First-principles data

Compound  System  Theory  Remark  Activation barrier (largest rise from a minimum to a saddle) [eV]  Transition-state energy (relative to the separated reactants) [eV]  Reverse barrier (largest rise from a minimum to a saddle) [eV]
alpha-cristobalite SiO2 (101) surface, single silanol coverage 4.9 /nm²  reaction O-SiHCl2* + NH3 → O-SiHCl(NH2)* + HCl (co-reactant's ligand exchange; following O-H* + SiHCl3 → O-SiHCl2* + HCl; the grafted Si is bonded to one O of the surface), periodic surface cell, 1.63 nm²  RPBE//r2SCAN+rVV10  r2SCAN+rVV10 missed its lab check on barriers  0.67  0.36  0.21